Simulation summary

With HSE06 on r2SCAN geometries, we obtain for an O atom (bonded to 2 In and 2 Ga at 1.88 to 2.41 Å) in a-InGaZnO$_{4}$ obtained at a quenching rate of 3 K ps⁻¹ (pristine structure from quench run 7) (remark: such values missed their lab check; a learned potential made the glass) a C_Q (e²qQ/h) of ¹⁷O of -4.04 MHz.